crystal & case & method & remark & direct multiphonon hole capture cross-section at 300 K, charge state -1 [cm²] \\
\hline
aluminum nitride & point defect Sr(Al), net spin moment: 1 μB for charge 0, 0 μB for charge -1 & r²SCAN + one-dimensional multiphonon theory with HSE06 coupling & from an extrapolated curve; depends on where the coupling is taken; such values missed their lab check badly, and real capture can be far faster & 2.5e-14 \\